formula  symmetry  method  energy of formation [eV per atom]
rhombohedral Ir<sub>4</sub>P<sub>4</sub>STe<sub>3</sub>  R3  PET-OMat-S (machine-learned potential)  -0.5
trigonal Rh<sub>9</sub>TiV<sub>2</sub>  P-3m1  PBEsol  -0.5
tetragonal MgNbPt<sub>2</sub>  P4/mmm  LDA  -0.8
orthorhombic MoW<sub>3</sub>  Ama2  SevenNet-l3i5 (machine-learned potential)  0.0